DFT results

rubidium tetrafluoroaluminate (Pmmn) by r2SCAN -> Debye-averaged speed of sound 3.29 km s⁻¹, highest acoustic velocity v_max over all propagation directions 5.86 km s⁻¹, minimum acoustic velocity v_min over all propagation directions 2.51 km s⁻¹, acoustic impedance Z (polycrystal) 19.2 MRayl, minimum lattice thermal conductivity at room temperature (Cahill model) 0.96 W m⁻¹ K⁻¹
cubic hafnium dioxide by r2SCAN -> formation energy -3.72 eV/atom [experimental value: HfO2 (phase not stated): formation enthalpy -271 kcal/mol (298 K)]
Ca-Cu-Pb compound Ca₅CuPb₃ (P6₃/mcm), wavelength: 555, thickness: 200 by PBEsol -> smallest principal plasma frequency ħω_p 1.62 eV, second-highest principal plasma energy divided by the highest 0.49, reflectance at 555 nm 58 %, plasmonic figure of merit −ε′/ε″ at 555 nm 0.25, CIE L* 81.3, a* (+ red, − green) 0.00
Cu2CdGeSe2S2 (C2) by r²SCAN+rVV10 -> formation energy -0.46 eV/atom